First-principles data

Formula & Symmetry & Functional & ε′(633 nm) & Imaginary part of the relative permittivity at 633 nm \\
\hline
orthorhombic Pd$_{2}$IrSe$_{2}$ & Ibam & r2SCAN & 2.5 & 20 \\
Ti4Ni4Si7 & I4/mmm & r2SCAN & 2.7 & 20 \\
tetragonal Cu$_{4}$ScS$_{4}$ & I$\bar{4}$2m & r2SCAN & 6.5 & 0.73 \\
orthorhombic Mn$_{3}$Co & Immm & r2SCAN & 12 & 23 \\
YPt4CuAl2 & R-3m & r2SCAN & -9.2 & 21 \\
ZnPt$_6$Ba$_2$B & R-3m, rhombohedral & r2SCAN & 2.5 & 19 \\
tetragonal Fe$_{9}$ZnSi$_{2}$ & I4/mmm & r2SCAN & 1.0 & 24 \\
Y2PtSe & Cmcm & r2SCAN & 4.0 & 6.5 \\